| Formula | Symmetry | Functional | Result |
|---|---|---|---|
| Cr6GaGe | Pm-3, no. 200 | r²SCAN | ΔHf 0.03 eV per atom |
| ClN3SZr3 | R-3m, no. 166 | r2SCAN+rVV10 | magnetic moment per atom 0.00 Bohr magnetons per atom |
| InPtTm | P-62m, no. 189 | GGA-PBE | bulk modulus B 104 GPa |
| Cl6Cs2MgV | P-3m1, no. 164 | r2SCAN+rVV10 | magnetic moment per atom 0.00 Bohr magnetons per atom |